According to DFT (r2SCAN), MoV$_2$O$_6$ in P4$_2$/mnm has a formation enthalpy of -2.39 eV per atom.

At the DFT (PBEsol) level, neutral Ti on the Ge site in VTiGe in I4/mmm (30-atom cell, from the pure elements) shows a formation energy E$_f$ of 3.50 eV.

At the MACE-MPA-0+D3(BJ) (machine-learned potential) level, a neutral O monovacancy (site 2 of 4) in Zn$_6$CdO$_7$ in Imm2 (28-atom cell, from the pure elements) shows a formation energy E$_f$ of 4.37 eV.

According to DFT (r2SCAN), HfNi2Ru4Zn in Amm2 has an aggregate shear-wave velocity V$_S$ of 2.554 km s⁻¹ and a Debye temperature (elastic) of 357.4 K.

According to HISS, the CuPt$_3$Y$_2$ (10$\bar{1}$0) surface in P6$_3$/mmc (4.7 Å film) has a work function φ of 3.56 eV.

According to WC, the (111) surface of MgGa3 in Pm-3m (9.5 Å film) (remark: doubtful: it includes the strain energy of another functional's geometry) has a surface energy σ of 0.61 J m-2.

According to DFT (r2SCAN), Br substituting for Te in Sc5SbTe4 in I4/m (1 in 12) has a length of lattice vector a of 9.321 Å, a lattice constant c of 5.869 Å, an average distance from the dopant site to its 6 nearest neighbors of 3.141 Å and a volume change per atom of -0.116 %.

At the r2SCAN+rVV10 level, Hf2NiAsP in P63/mmc (remark: doubtful: it includes the strain energy of another functional's geometry) shows a formation enthalpy of -1.17 eV per atom.

According to DFT (r2SCAN), Zr substituting for Ti in TiNi2Cu in Pmmn (1 in 8) has a length of lattice vector a of 4.214 Å, a unit cell dimension b of 5.160 Å, a lattice constant c of 4.410 Å, an average distance from the dopant site to its 12 nearest neighbors of 2.632 Å and a volume change per atom of 1.619 %.

At the DFT (PBEsol) level, a neutral Pd vacancy in Tl2PdBr4 in P4/mmm (28-atom cell, from the pure elements) shows a formation energy E$_f$ of 2.05 eV.

According to DFT (r2SCAN), BiNbTi$_6$ in Amm2 has a length of lattice vector a of 4.537 Å, a unit cell dimension b of 6.730 Å and a lattice constant c of 9.474 Å.

According to DFT (r2SCAN), a Bi-on-Sn substitution in SnSi$_5$C$_6$ in Pmm2 (1 in 6) has a length of lattice vector a of 3.156 Å, a unit cell dimension b of 9.540 Å, a lattice constant c of 4.461 Å, an average distance from the dopant site to its 4 nearest neighbors of 2.195 Å and a volume change per atom of 0.397 %.